Computed values

X1-LSO, sulfur substitutional on oxygen (site 2 of 5), 1 in 20
functional: hybrid DFT (HSE06)
lattice constant a: 9.424 Å
lattice constant b: 6.542 Å
lattice constant c: 6.797 Å
mean distance from the doped site to its nearest neighbour: 2.095 Å
change in volume per atom: 4.478 %